formula & system & method & remark & result \\
\hline
a-InGaZnO4 at a low density of 5.24 g/cm³ & Ga atom (neighbours O at 1.80, 1.86 and 1.88 Å; H at 1.64 Å; nearest metal Zn at 2.98 Å; 1.64 Å from the defect) at an O vacancy holding two H (charge 0; as two H on metals; the missing O was bonded to 2 Ga and 1 Zn; nearest metals Ga at 1.7 Å, Ga at 1.9 Å, Zn at 3.4 Å, In at 3.9 Å and Ga at 4.1 Å) & HSE06 ΔSCF on r²SCAN geometries & not checked against measurements; a learned potential made the glass & Ga 2p BE shift vs. mean Ga BE of the defect-free film 0.19 eV \\
amorphous SiO2 on β-Ga2O3(001) & Ga atom (bonded to 4 O at 1.80 to 1.92 Å; 1.0 Å into the β-Ga2O3 from the interface) in a stack & PBEsol ΔSCF on HSE06 geometries & atoms' shifts narrowly missed their lab check; one small model of the interface & E_B(Ga 2p) − mean E_B(Ga 2p, β-Ga2O3 interior) 0.32 eV; initial-state part of the Ga 2p shift (relative to the mean line inside the β-Ga2O3) 0.14 eV; final-state (screening) part of the Ga 2p shift (relative to the mean line inside the β-Ga2O3) 0.18 eV \\
Ga2O3 in the amorphous state & Ga atom (with a share of the trapped electrons; neighbours O at 1.87, 1.87 and 1.88 Å; nearest metal Ga at 2.38 Å; 4.71 Å from the defect) at interstitial H (charge -1; as a hydroxyl; nearest metals Ga at 2.4 Å, Ga at 2.4 Å, Ga at 2.8 Å, Ga at 3.0 Å and Ga at 3.3 Å) & LAK ΔSCF on r²SCAN geometries & not checked against measurements; a learned potential made the glass; metals trap two of the electrons, and in HSE06 such forms are almost never as stable as charge +1; includes a lasting rearrangement of the glass; without the cell's charged background, about 0.2 eV higher per unit of positive charge & Ga 2p BE shift vs. mean Ga BE of the defect-free film -0.68 eV \\
amorphous HfO2 film on amorphous InGa3Zn2O8 & Ga atom (bonded to 5 O at 1.83 to 2.11 Å; 2.2 Å from the defect's centre; 2.5 Å into the amorphous InGa3Zn2O8 from the interface) at an O vacancy (charge +2; 2.5 Å into the amorphous InGa3Zn2O8 from the interface) in a stack & r²SCAN ΔSCF on HSE06 geometries & atoms' shifts narrowly missed their lab check; one small model of the interface; includes a wider rearrangement of the stack & Ga 2p chemical shift from the average binding energy in the bulk-like region of the amorphous InGa3Zn2O8 in the absence of the defect 0.18 eV \\
amorphous In-Ga-Zn oxide (In:Ga:Zn = 1:1:2) & Ga atom (neighbours O at 1.82, 1.83, 1.85 and 1.91 Å; nearest metal Ga at 2.91 Å; 2.4 Å from the defect) at interstitial H (charge +1; as a hydroxyl; nearest metals Ga at 2.4 Å, Ga at 2.6 Å, In at 2.8 Å, Zn at 3.1 Å and In at 3.3 Å) & r²SCAN ΔSCF & not checked against measurements; a learned potential made the glass; without the cell's charged background, about 0.2 eV higher per unit of positive charge & Ga 2p BE shift vs. mean Ga BE of the defect-free film 0.26 eV \\
amorphous indium gallium zinc oxide with an atomic ratio of In:Ga:Zn = 1:3:2 & Ga atom (neighbours O at 1.82, 1.83, 1.84 and 1.93 Å; nearest metal Ga at 3.09 Å), undefected host, quenched structure no. 5 & HSE06 ΔSCF on r²SCAN geometries & not checked against measurements; a learned potential made the glass & Ga 2p BE shift vs. mean Ga BE of the defect-free film -0.12 eV \\
amorphous gallium-zinc oxide (1:2 Ga:Zn) & Ga atom (with a share of the trapped electrons; neighbours O at 1.82, 2.00 and 2.01 Å; H at 2.18 Å; nearest metal Ga at 2.46 Å; 1.61 Å from the defect) at an O vacancy holding one H (charge -1; as H on metal; the missing O was bonded to 2 Ga and 1 Zn; nearest metals Ga at 1.6 Å, Ga at 1.7 Å, Zn at 2.1 Å, Zn at 2.6 Å and Zn at 3.5 Å) & LAK ΔSCF on r²SCAN geometries & not checked against measurements; a learned potential made the glass; metals trap two of the electrons, and in HSE06 such forms are almost never as stable as charge +1; without the cell's charged background, about 0.2 eV higher per unit of positive charge & Ga 2p BE shift vs. mean Ga BE of the defect-free film -0.20 eV \\
amorphous indium gallium zinc oxide with an atomic ratio of In:Ga:Zn = 2:3:1 & Ga atom (neighbours O at 1.84, 1.84, 1.86 and 1.87 Å; nearest metal Ga at 2.91 Å; 2.25 Å from the defect) at an O vacancy (charge +2; the missing O was bonded to 1 In and 2 Ga; nearest metals Ga at 2.2 Å, In at 2.3 Å, Ga at 2.4 Å, Ga at 3.4 Å and Zn at 3.5 Å) & r²SCAN ΔSCF & not checked against measurements; a learned potential made the glass; without the cell's charged background, about 0.2 eV higher per unit of positive charge & Ga 2p BE shift vs. mean Ga BE of the defect-free film 0.34 eV \\